4H-carborundum, Ga_{C} center, 4H, C(h) site, neutral charge state, 1 unpaired electron, directionally averaged
functional: PBEsol (partly with r2SCAN force constants) + T-matrix and Boltzmann transport
remark: the same calculation in r2SCAN missed its lab check; leaves out scattering by the defect's spin or reorientation; rough, as its electronic state depends on the k-points; sensitive to a small gap between the defect's levels
threshold defect concentration (lowering the lattice thermal conductivity at 300 K by 10%): 8.9e+17 cm⁻³
threshold defect concentration (lowering the lattice thermal conductivity at 300 K by 50%): 2.3e+19 cm⁻³